Simulation summary

YSiTe3 in R-3, No. 148 by the study of doping limits (r2SCAN+rVV10, against HSE06's band edges) → p-type doping limit above the valence-band top 0.28 eV, n-type doping limit below the conduction-band bottom -0.38 eV
distorted antiperovskite Ca3AsN by r²SCAN → bulk modulus 65 GPa